PBEsol ΔSCF on r²SCAN+rVV10 geometries gives a C atom (in C2H5Zn; bonded to 3 H and C) of the adsorbed product of the step N-H* + ZnEt2 → N-ZnEt* + C2H6 on AlN(10-10), with one NH2 on each top Al and one H on each top N (coverage 1.08 per nm²) (remark: not checked against measurements; the product may have lower forms) a ΔE$_B$(C 1s) versus C bonded to 3 H and C in ZnEt2 vapour of -1.25 eV.

PBEsol ΔSCF on r²SCAN+rVV10 geometries predicts that a C atom (bonded to 3 H and N; one of 8 alike) of intact adsorbed Zr(NMe2)4 on F-terminated m-HfO$_2$($\bar{1}$11) (18.3 F nm⁻²) (coverage 0.76 × 10¹⁴ cm⁻²) (remark: not checked against measurements; the surface is metastable, as it has a lower form; a bond of the surface opens) has a shift in C 1s binding energy from C bonded to 3 H and N in gas-phase Zr(NMe2)4 (mean over 8 atoms) of 1.32 eV.

r²SCAN ΔSCF on r²SCAN+rVV10 geometries gives a C atom (in C6H6N; bonded to H and 2 C; one of 5 alike) of the adsorbed product of the step OH* + aniline → NHPh* + H2O on surface-hydroxylated (0001) α-Al$_2$O$_3$ (areal density of bridging OH = 15.3 nm⁻²) (coverage 0.73 × 10¹⁴ cm⁻²) (remark: not checked against measurements; the product may have lower forms) a core-level C 1s binding-energy shift (relative to C bonded to H and 2 C in gaseous aniline, C-C 1.39 to 1.40 Å) of -1.51 eV, an initial-state part of the C 1s shift (relative to C bonded to H and 2 C in gaseous aniline, C-C 1.39 to 1.40 Å) of -0.53 eV and a final-state (screening) part of the C 1s shift (relative to C bonded to H and 2 C in gaseous aniline, C-C 1.39 to 1.40 Å) of -0.98 eV.

r²SCAN ΔSCF on r²SCAN+rVV10 geometries predicts that a C atom (bonded to H, 2 C and Hf; one of 10 alike) of intact adsorbed HfCp2Cl2 on Mo(110) surface with a 1/2 ML (2×1) oxygen overlayer in threefold sites (coverage 0.89 × 10¹⁴ cm⁻²) (remark: not checked against measurements; the hole is probably overscreened in this small cell) has a core-level C 1s binding-energy shift (relative to C bonded to H, 2 C and Hf in gaseous HfCp2Cl2, after adding the adsorbate-free surface's work function) of -0.23 eV and a final-state (screening) part of the C 1s shift (relative to C bonded to H, 2 C and Hf in gaseous HfCp2Cl2, after adding the adsorbate-free surface's work function) of -1.45 eV.

HSE06 ΔSCF on r²SCAN+rVV10 geometries gives a C atom (in C4H10Al; bonded to 3 H and C; 4.0 Å above the adsorbate-free surface's top heavy atom) of reacted AlEt3 (split into C4H10Al (on O) and C2H5 (on Zn)) on hydroxylated wurtzite ZnO(0001), with 5.6 bridging OH per nm² (coverage 0.92 per nm²) (remark: not checked against measurements; the slab has an unscreened polarization field; other products may be lower) a carbon 1s core-electron binding energy shift (ΔCEBE) relative to the C site bonded to 3 H and one C in gaseous Al(C2H5)3 of -2.44 eV.

HSE06 ΔSCF on r²SCAN+rVV10 geometries predicts that a C atom (in a molecule with no bond to the surface; bonded to 3 H and C) of intact adsorbed BuOH on (101) surface of α-cristobalite SiO$_2$ bearing 2.4 trimethylsiloxy and 2.4 OH groups per square nanometer (coverage 0.61 × 10¹⁴ cm⁻²) (remark: not checked against measurements; one of several forms of this termination) has a core-level C 1s binding-energy shift (relative to C bonded to 3 H and C in gaseous BuOH) of -0.76 eV.

PBEsol ΔSCF on r²SCAN geometries gives the C$_{\mathrm{N}}$-H$_{\mathrm{i}}$ complex in h-boron nitride (space group P6$_3$/mmc, hexagonal) (at the measured lattice, charge 0, atom: C with 1 H at 1.11 Å and 3 B at 1.52 Å, part of the defect) (remark: such values missed their lab check) a C 1s binding energy minus that of carbon substituting for nitrogen in charge state -1 of 2.85 eV.

CCSD(T) with a fixed core hole on r²SCAN+rVV10 geometries gives a C atom (bonded to 3 H and C) of gaseous 1-methylcyclopentadiene (MeCpH) (free molecule) a C 1s XPS peak shift in binding energy, referenced to C with 4 bonded H neighbours in CH$_4$ vapour of -0.10 eV.

HSE06 ΔSCF predicts that a C atom (bonded to 4 Si at 1.87 to 1.89 Å; 4.9 Å from the defect's centre; 3.9 Å into the 4H-SiC from the interface at the Si face (0001) of 4H-SiC) at interstitial H (charge -1; 7.0 Å into the 4H-SiC from the interface at the C face (000-1) of 4H-SiC) in a stack of model 3 of SiO$_2$ on polar 4H-SiC surfaces (remark: atoms' shifts narrowly missed their lab check; one small model of the interface) has a C 1s binding energy minus its average over interior sites of the 4H-SiC without the defect of -0.41 eV.

r²SCAN ΔSCF on r²SCAN+rVV10 geometries predicts that a C atom (bonded to 2 O and C) of intact adsorbed acetic acid on bare Pd(111) (coverage 0.95 per nm²) (remark: not checked against measurements) has an E$_B$(C 1s) + Φ(adsorbate-free surface) − E$_B$(C 1s, C bonded to 2 O and C in AcOH gas) of -2.22 eV, an initial-state component of the C 1s binding-energy shift with respect to C bonded to 2 O and another C in the free AcOH molecule (vacuum-referenced by adding the adsorbate-free surface's work function) of 1.42 eV and a final-state part of ΔBE(C 1s) vs. C bonded to 2 O and C in AcOH(g) (work function Φ of the adsorbate-free surface added) of -3.64 eV.

PBEsol ΔSCF on r²SCAN+rVV10 geometries gives a C atom (in C2H5Zn; bonded to 3 H and C) of the adsorbed product of the step O-H* + ZnEt2 → O-ZnEt* + C2H6 on hydroxylated (0001) surface of hexagonal La$_2$O$_3$ with 10.0 OH groups per nm² (coverage 0.83 × 10¹⁴ cm⁻²) (remark: not checked against measurements; one of several forms of this termination; the surface is metastable, as it has a lower form; the product may have lower forms; a little less sure, as it converged slowly) a ΔE$_B$(C 1s) versus C bonded to 3 H and C in ZnEt2 vapour of -1.73 eV.

PBEsol ΔSCF on r²SCAN+rVV10 geometries predicts that a C atom (in CHF2; bonded to H and 2 F, and to O of the surface) of reacted CF2 (turned into CHF2 (with H from the slab, on O)) on fully oxygen-covered TiN(111), with the O adatoms extending the N sublattice and a third of them carrying H (coverage 1.08 × 10¹⁴ cm⁻²) (remark: not checked against measurements; an idealized termination; other products may be lower) has an E$_B$(C 1s) + Φ(adsorbate-free surface) − E$_B$(C 1s of C bonded to 2 F in gas-phase CF$_2$) of -3.40 eV.

r²SCAN ΔSCF on r²SCAN+rVV10 geometries predicts that a C atom (bonded to H and 2 C, and to Si of the surface; one of 2 alike) of intact adsorbed aniline on adsorbate-free 4H-SiC(11$\bar{2}$0) surface (coverage 0.93 × 10¹⁴ cm⁻²) (remark: not checked against measurements) has a ΔE$_B$ C 1s vs. gas-phase aniline C bonded to H and 2 C, mean over 2 such atoms of -0.35 eV, an initial-state part of the C 1s shift (relative to C bonded to H and 2 C in gaseous aniline, a mean over 2 such atoms) of 1.28 eV and a final-state (screening) part of the C 1s shift (relative to C bonded to H and 2 C in gaseous aniline, a mean over 2 such atoms) of -1.63 eV.

HSE06 ΔSCF on r²SCAN+rVV10 geometries gives a C atom (bonded to 2 H, N and C) of intact adsorbed (3-dimethylaminopropyl)dimethylindium on amorphous InGaZnO4 with 6.9 OH per nm² (coverage 0.86 per nm²) (remark: not checked against measurements; one small patch, and a learned potential made the glass; the surface is metastable, as it has a lower form; partly dissociated, with a bond stretched by over 18%; a bond of the surface opens) a core-level C 1s binding-energy shift (relative to C bonded to 2 H, N and C in gaseous InMe2(dmp)) of -1.00 eV.

PBEsol ΔSCF on r²SCAN+rVV10 geometries gives a C atom (in C8H20N2Si; bonded to 2 H, N and C; C-N 1.47 Å, C-C 1.52 Å; one of 2 alike) of reacted SiH2(NEt2)2 (split into C8H20N2Si (on O and Ru) and 2 × H (on Ru)) on (2×2)-O_hcp/Ru(0001) at θ_O = 0.25 (coverage 0.57 × 10¹⁴ cm⁻²) (remark: not checked against measurements; other products may be lower) a core-level C 1s binding-energy shift (relative to C bonded to 2 H, N and C in gaseous SiH2(NEt2)2, after adding the adsorbate-free surface's work function) of -0.50 eV.

RPBE ΔSCF on r²SCAN+rVV10 geometries predicts that a C atom (bonded to 3 H and In, and to Ta of the surface; one of 2 alike) of intact adsorbed InMe3 on bare cubic TaN(100), distorted (coverage 0.65 per nm²) (remark: not checked against measurements; the thin slab distorts; the surface is metastable, as it has a lower form; the slab is probably too thin, so it may be 0.4 eV off; at best metastable, as a reacted form is lower) has an E$_B$(C 1s) + Φ(adsorbate-free surface) − E$_B$(C 1s, C bonded to 3 H and In in gas-phase InMe3) of -1.54 eV.